Calculated properties

Within r2SCAN on HSE06 geometries, Hf on Al's site next to La on Al's site in α-Al2O3 [R-3c] (charge 0, spin 1/2, about C3 symmetry, nucleus: O with 3 Al at 1.80 to 1.94 Å and 1 La at 2.16 Å, 4.05 Å from the atom with the most spin, mean of 3 alike) is found to have a C_Q(¹⁷O) of 3.85 MHz and a Voronoi atomic spin population ρ of 0.005 electrons.
nitrogen vacancy near the interface of (0001)-oriented GaN with Al2SiO5 (interface 2: N-polar GaN(000-1) against Al2SiO5, site 0.8 Å into GaN with 3 Ga and 1 Si neighbours) was studied in HSE06 (remark: one site in one model; this method missed its lab check), where its Fermi contact coupling of 69Ga at the atom carrying the most spin, charge state -2 equals 1567.0 MHz.
An In atom (neighbours O at 2.12, 2.13, 2.13 and 2.16 Å; H at 1.78 Å; nearest metal Zn at 3.03 Å; 1.78 Å from the defect) at an O vacancy holding one H (charge -1; as H on metal; the missing O was bonded to 3 In; nearest metals In at 1.9 Å, In at 2.0 Å, In at 2.7 Å, Zn at 3.0 Å and Zn at 3.1 Å) in amorphous In-Zn oxide (In:Zn = 2:1) was studied in r²SCAN (remark: not checked against measurements; a learned potential made the glass; it may ionize in a larger cell; metals trap two of the electrons, and in HSE06 such forms are almost never as stable as charge +1; without the cell's charged background, about 0.2 eV higher per unit of positive charge; with the core hole its sign may differ), where its In 1s binding energy shift without final-state effects, relative to the In average in the defect-free film equals 0.32 eV and its ΔE_B(In 1s, initial state) with respect to the same site in the defect-free cell equals 0.17 eV.
The band of the O-H stretch of hydrogen-bonded OH bonded to two Hf (one mode per cell) at the reacting site before the step O-HfCl3* + H2O → O-HfCl2(OH)* + HCl (earlier: HfCl4 binds at O-H and loses Cl as HCl) on amorphous HfO2 slab bearing 6.7 OH per square nanometer of surface (A_cell = 1.2 nm²) was studied in rev-vdW-DF2 (remark: one small patch, and a learned potential made the glass), where its ⟨d⟩ of the stretching bonds equals 1.039 Å.
Within G0W0@ωB97X-D3(BJ)//ωB97X-D3(BJ), gaseous GeMe(OMe) (name: methoxo(methyl)germanium) is found to have an E_B of occupied level 7 (numbered from the HOMO, degenerate levels grouped) of 15.4 eV and an E_B of occupied level 8 (numbered from the HOMO, degenerate levels grouped) of 17.0 eV.
An O atom (bonded to 1 Ga and 3 Zn; 3.34 Å from the defect) at an O vacancy (charge 0; the missing O was bonded to 4 Zn; nearest metals Zn at 1.5 Å, Zn at 1.8 Å, Zn at 1.9 Å, Zn at 2.5 Å and Zn at 3.3 Å) in amorphous Ga-Zn mixed oxide with a molar Ga-to-Zn ratio of 1:5 was studied in r²SCAN (remark: such values missed their lab check; a learned potential made the glass), where its NQCC C_Q for ¹⁷O equals -4.62 MHz and its asymmetry η_Q of the quadrupole coupling tensor equals 0.23.
InP [P63mc] (wurtzite structure, in tension along [2-1-10], other stresses relaxed) was studied in r²SCAN, where its volume change at 28.1% tensile strain equals 0.7 %.
Within HSE06 on r2SCAN geometries, an O atom (bonded to 2 In and 1 Zn; 3.48 Å from the defect) at an O vacancy holding one H (charge +1; as H on metal; the missing O was bonded to 3 In and 1 Zn; nearest metals In at 2.0 Å, In at 2.3 Å, Zn at 2.6 Å, In at 2.7 Å and In at 3.6 Å) in amorphous In-Zn mixed oxide with a molar In-to-Zn ratio of 1:3 (remark: such values missed their lab check; a learned potential made the glass) is found to have a NQCC C_Q for ¹⁷O of 4.88 MHz.
Within rev-vdW-DF2 on r2SCAN+rVV10 geometries, one Xe atom in silicon (amorphous, hydrogenated, 10 at.% H, cell formula H12Si108) (most favorable site in one cell, center to nearest glass atom 2.47 Å before insertion, shortest contact after insertion 2.77 Å for Xe–H) (remark: not checked against measurements; a learned potential made the glass) is found to have an insertion energy (from the gas phase, negative when bound) of -0.07 eV.
Within r²SCAN, an In vacancy close to the interface between Al2O3 and the In-terminated InP(001) surface (depth 3.5 Å into InP from interface 1 (top cation-terminated InP(001)/Al2O3 interface), bonded to 4 P) (remark: one site in one model; one charge is only metastable; the defect moves or rebonds away from this site; the same calculation in HSE06 missed its lab check) is found to have an E(+1/0) − E_V, with E_V of InP of 1.07 eV and an E(0/-3) − E_V, with E_V of InP of 1.15 eV.
Within rev-vdW-DF2, CH* on Al/Co-terminated CoAl(110) precovered with 4.4 AlCl/nm² (lateral cell area: 0.91 nm²) (remark: this method missed its lab check on clean surfaces) is found to have a formation energy ΔE_f with respect to gaseous CH4 and H2 of 0.93 eV and a ΔE_ads relative to the clean surface (positive = weaker adsorption) of 0.05 eV.
Within transition-state theory on r2SCAN+rVV10, one Ne atom in non-crystalline MgSiO3 (at one cell's bottleneck, in a ring of 1 Mg, 4 Si and 5 O atoms, centred 1.77 Å from the nearest atom of the undisturbed glass, closest contact Ne to O 2.28 Å) (remark: not checked against measurements; a learned potential made the glass; uncertain by an order of magnitude or more; a real film may be far more permeable) is found to have a base-10 logarithm of the gas permeability of that cell in mol/(m·s·Pa) at 25 °C in the dilute limit of -43.7, a base-10 logarithm of the gas permeability of that cell in mol/(m·s·Pa) at 200 °C in the dilute limit of -32.8, a base-10 logarithm of the gas permeability of that cell in mol/(m·s·Pa) at 400 °C in the dilute limit of -27.3 and a base-10 logarithm of the gas permeability of that cell in mol/(m·s·Pa) at 900 °C in the dilute limit of -21.6.
the oxidative addition of GeH4 to Pt(CH3)2(cod) in the gas phase, giving PtH(GeH3)(CH3)2(cod) (cod: 1,5-cyclooctadiene) was studied in r2SCAN-D4//ωB97X-D3(BJ) (remark: the same calculation in ωB97M-V missed its lab check on activation energies), where its singlet TS enthalpy relative to isolated reactants (T = 298 K) equals 58.1 kJ/mol.
Within binary-encounter-Bethe (BEB) theory on G0W0 levels//ωB97X-D3(BJ), gaseous La(OMe) (name: methoxolanthanum) (remark: not checked against measurements) is found to have an ionization rate constant K_iz for Maxwellian electrons at T_e = 2 eV of 6.7e-15 m³/s, an ionization rate constant K_iz for Maxwellian electrons at T_e = 3 eV of 2.1e-14 m³/s, an ionization rate constant K_iz for Maxwellian electrons at T_e = 5 eV of 6.2e-14 m³/s and an ionization rate constant K_iz for Maxwellian electrons at T_e = 10 eV of 1.7e-13 m³/s.
an O vacancy near the interface of SiO2 on polar Al0.25Ga0.75N surfaces (1.1 Å into the amorphous SiO2 from interface 2, the N face, (000-1), of Al0.25Ga0.75N against SiO2, total charge 0, reaction: Si-Si + H2O → Si-OH + H-Si) was studied in HSE06 (remark: one path at one site in one model; the bonds that change differ from those named; an end point may not be fully relaxed; the path dips below its end; not checked against measurements), where its E_FS relative to neutral site + H2O(g) equals 0.10 eV.
Within PBE0-D3(BJ)/SMD//B3LYP-D4, the aqueous oxidation of the In-P bond of In(OH)2(H2O)-PH2 (a cluster model of InP) by Br2 (3 further explicit waters, etchant at 1 mol/L, multistep oxidation) (remark: this method missed its lab check; includes the metal's uptake of water; the metal may hold too few waters) is found to have a Gibbs free energy of association of the separated reactants into the reactant complex at 25 °C of -3.2 kJ/mol, a G(INT1) − G(separated reactants), intact bond, split oxidant, metal with no new group other than water, 25 °C of -153.8 kJ/mol, a Gibbs energy of the second intermediate relative to the separated reactants, with the bond intact and no new group other than water on the metal after the oxidant has split, 25 °C of -170.3 kJ/mol, a TS3 free energy vs. free reactants (In-P bond rupture, 25 °C) of -157.5 kJ/mol and a relative free energy of the product complex (PC) at 25 °C, with the sum of the isolated reactants set to zero of -308.6 kJ/mol.
Within PBEsol, the band of the symmetric Rh-C stretch of C bonded to O and three Rh (mixed with the skeletal bend at Rh bonded to C and 9 Rh; motion of the slab's own bonds; one mode per cell) at the reacting site after the step CoCp(CO)2 → Co(C5H5)(CO)* + CO* on pristine Rh(111) slab (A_cell = 1.0 nm²) (remark: the product may have lower forms) is found to have a ⟨d⟩ of the stretching bonds of 2.053 Å.
Within LAK on r2SCAN geometries, SiGe (F-43m) with N on 0.926% of the Ge sites (2.2×10²⁰ cm⁻³) (ordered alloy, periodic array of neutral dopants, at the undoped r2SCAN lattice, site symmetry 3m, no spin-orbit coupling) (remark: not checked against measurements) is found to have a fraction of the conduction band edge state on nitrogen of 1.4 % and a minority-spin CBM minus majority-spin CBM of -0.041 eV.
Within DD-PBE0 on HSE06 geometries, a substitutional Os impurity at the Ti site (OsTi) in antiferrodistortive TiSrO3 (charge +3, spin 1/2, about C1 symmetry, nucleus: Sr with 12 O at 2.67 to 2.89 Å, 3.45 Å from the atom with the most spin, mean of 2 alike) (remark: some of the distortion may be the host's own) is found to have a C_Q(⁸⁷Sr) of 17.6 MHz and a Voronoi atomic spin population ρ of 0.001 electrons.
Within r2SCAN-D4//ωB97X-D3(BJ), the gas-phase metathesis reaction Ta(N(CH3)2)5 + Al(CH3)3 ⟶ Ta(N(CH3)2)4(CH3) + Al(N(CH3)2)(CH3)2 (remark: not checked against measurements) is found to have a heat of reaction ΔH at 298 K of -5.6 kJ/mol.
Within PBEsol on rescaled r2SCAN geometries, a self-supporting film (orientation (100), thickness 0.67 nm) of TaC [#225] (3-layer slab) (remark: not checked against measurements) is found to have an E − E_bulk per atom at 0 K of 0.372 eV/atom and an excess energy per unit nominal surface area at 0 K of 1.81 J/m2.
Within PBEsol ΔSCF on r2SCAN+rVV10 geometries, an O atom (bonded to C and Si) of intact adsorbed Si(OEt)4 on pristine tungsten (110) substrate (coverage = 0.88/nm2) (remark: its lab check passed, but had no case like this; partly dissociated, with a bond stretched by over 18%; at best metastable, as a reacted form is lower; the hole is probably overscreened in this small cell) is found to have a binding energy of the O 1s photoemission line (zero at the Fermi level, calibrated using one measured line) of 532.35 eV.
Within HSE06 ΔSCF on r2SCAN+rVV10 geometries, a C atom (in C5H5MgO3; bonded to H and 2 C; C-C 1.34 to 1.49 Å) of the adsorbed product of the step O-Mg(C5H5)* + O3 → O-Mg(C5H5O3)* (earlier: MgCp2 binds at O-H and loses Cp as CpH) on α-cristobalite SiO2(101) surface with 4.9 single silanol groups per nm² (coverage = 0.61/nm2) (remark: not checked against measurements; the product may have lower forms) is found to have a C 1s CLS (zero at C attached to H, 2 C and Mg in gas-phase Mg(Cp)2) of -1.36 eV.
Within HISS, a substitutional W impurity at the Hf site paired with H in an interstitial position (W_Hf–H_i) in ZrHfO4 [#7] (total magnetization (μB): 1 for q = +2, 2 for q = +1, metastable minimum for q = +1) (remark: the pair isn't bound at some charges; the host also self-traps holes; such barriers missed their lab check, and real ones can be far lower) is found to have a Marcus barrier for hole capture in charge state +1 of 1.78 eV.
Within r2SCAN on r2SCAN+rVV10 geometries, a C atom (in C9H15Pt; bonded to 3 H and Pt; 5.7 Å above the adsorbate-free surface's top heavy atom) of the adsorbed product of the step Pt(MeCp)Me3 → C9H15Pt* + H* (Pt(MeCp)Me3 dissociates at a C-H bond of the ring's methyl) on bare Pt(111) (coverage 0.94 per nm²) (remark: the program warned about the relaxation's electronic state; the product may have lower forms; a charge-transfer final state, so the main line may lie higher) is found to have a Bader charge of C with the core hole (hole charge included) of -1.06 e and an increase in the adsorbate's Bader electron population with the core hole (an overestimate of the charge transfer) of 0.79.
an extra W atom in methyl-doped organosilicate glass (SiCOH) at one CH3 to three Si (charge state 0, ground-state site in each structural model, averaged over models) was studied in r²SCAN (remark: this method missed its lab check; the glass is a bond-switching model), where its shortest interatomic distance from W equals 1.70 Å.
Within r²SCAN, an O atom (neighbours Ga at 1.81 Å (which has 4 O), Ga at 1.82 Å (4 O), In at 2.13 Å (6 O)) in amorphous In-Ga oxide (In:Ga = 1:5) (defect-free, quenched sample 4) (remark: not checked against measurements; a learned potential made the glass) is found to have an O 1s binding energy shift without final-state effects, relative to the O average in the defect-free film of -0.24 eV.
the gas-phase ligand exchange Zr(N(CH3)2)4 + BH3 → ZrH(N(CH3)2)3 + BH2N(CH3)2 was studied in ωB97X-D3(BJ), where its length of the new zirconium–hydrogen bond in the first reaction product equals 1.90 Å, its BO_Mayer(Zr–H) of the new bond in product 1 equals 0.96, its Hirshfeld partial charge on the Zr atom of the first product equals 0.57 e, its length of the newly formed B–N bond in the second product equals 1.39 Å, its Mayer bond order (MBO) of the newly formed B–N bond in the second product equals 1.45 and its q_Hirshfeld(B) in product 2 equals 0.10 e.
Within r²SCAN, MgZnO2 (Pmc21) with 12.5% of the Zn sites occupied by Hf (2.6×10²¹ cm⁻³) (ordered alloy, periodic array of neutral dopants, at the undoped r2SCAN lattice, site symmetry m) (remark: not checked against measurements; the host is distorted throughout the cell) is found to have a ⟨d_NN⟩ around Hf of 2.016 Å, a minimum nearest-neighbor bond length d_min of Hf of 1.937 Å, a longest bond distance from Hf to its first coordination shell of 2.075 Å, a distance of Hf from the ideal lattice position of 0.22 Å and an average bond length of the replaced host atom before doping of 1.982 Å.
Within r2SCAN+rVV10, one HF molecule in amorphous As2Se3 (at one cell's lowest site, centred 2.83 Å from the nearest atom of the undisturbed glass, closest contact H to Se 2.12 Å, at rest) (remark: a learned potential made the glass) is found to have a net molecular charge (Bader) of -0.11 e, a length of the intramolecular bond (r_intra) of 0.969 Å, a maximum displacement d_max of any glass atom of 0.23 Å and a glass-network distortion energy ΔE_dist of 0.05 eV.
A surface Zn atom (bonded to 3 O, and to C of the adsorbate; 0.3 Å above the adsorbate-free surface's top heavy atom; one of 2 alike) beside the adsorbed product of the step AlMe2* → AlMe* + Me* (earlier: AlMe3 monomer dissociates at its bond to Me) on clean (10-10) surface of wurtzite ZnO (coverage = 0.75/nm2) was studied in HSE06 ΔSCF on r2SCAN+rVV10 geometries (remark: its lab check passed, but had no case like this; the product may have lower forms), where its Zn 2p3/2 binding energy shift relative to the substrate peak equals -0.08 eV.
An O atom (bonded to 3 Ga at 1.84 to 2.05 Å) in amorphous Ga-Zn mixed oxide with a molar Ga-to-Zn ratio of 1:2 (defect-free, melt-quenched sample 5) was studied in r²SCAN (remark: such values missed their lab check; a learned potential made the glass), where its NQCC C_Q for ¹⁷O equals 4.54 MHz and its asymmetry η_Q of the quadrupole coupling tensor equals 0.29.